Computed values

Task: estimate the DFT-r2SCAN result for Hf₂Fe₂IrRhAlIn [I2₁2₁2₁, No. 24].
Answer: mass density 12.42 g/cc, average nearest-neighbor distance ⟨dNN⟩ 2.665 Å, lattice parameter a 6.238 Å, unit-cell parameter b 6.239 Å, lattice parameter c 12.45 Å and average distance d_avg from Al to the 8 nearest atoms 2.653 Å